Calculated properties

crystal & symmetry & system & theory & result & expt. \\
\hline
Al11NiTa4 & C222, no. 21 & (001)-plane biaxial strain: -2% & SevenNet-0 (machine-learned potential) & mean atomic volume 15.4 Å³ per atom & - \\
ordered Ge1.5Si1.5N4 & R3, no. 146 & - & MACE-MPA-0+D3(BJ) (machine-learned potential) & mean atomic volume 10.5 Å³ per atom & - \\
2H-Si0.5Ge0.5 & - & uniaxial strain ε = -2.25% along [1-100] & Tersoff (force field) & mean atomic volume 21.0 Å³ per atom & - \\
NaI & Fm-3m, no. 225 & under 2 GPa pressure & GW (G0W0 from PBE) & calculated E_gap 5.84 eV & NaI (Fm-3m) at ambient pressure: band gap = 5.9 eV \\
Al2Ti4CP & P-3m1, no. 164 & - & MACE-MPA-0 (machine-learned potential) & mean atomic volume 15.0 Å³ per atom & - \\
Ca6SnGeO2 & P4/mmm & - & SevenNet-l3i5 (machine-learned potential) & bulk elastic modulus 59 GPa & - \\
PbHgS2 & R3m & - & rev-vdW-DF2 & bulk elastic modulus 39 GPa & - \\
LaLuSc2O6 & P-3m1 & +1% biaxial strain in the (0001) plane & DFT-HSE06 & calculated E_gap 4.82 eV & - \\
AlFeLa2O6 & P4/mmm, no. 123 & under 6 GPa pressure & DFT-PBE & electronic DOS in a window of about ±0.2 eV centered on the Fermi energy 0.254 states/eV per atom; degree of spin polarisation around E_F -57.28 % & - \\
ordered Sn0.5Ge0.5Se0.75Te0.25 & Pm, no. 6 & uniaxial strain ε = -0.8% along [010] & GW (G0W0 from PBE) & calculated lowest direct bandgap 0.838 eV & - \\
Bi2SbGaTe6 & Cm & - & rev-vdW-DF2 & mean atomic volume 32.6 Å³ per atom & - \\
Al4In2NP5 & Cm, no. 8 & uniaxial strain ε = +1.5% along [100] & DFT-r2SCAN & a-axis length 20.39 Å; lattice parameter b 3.808 Å; unit-cell parameter c 6.669 Å; calculated density 3.451 g cm⁻³; mean nearest-neighbour distance 2.257 Å; smallest first-neighbour distance of indium 2.245 Å & - \\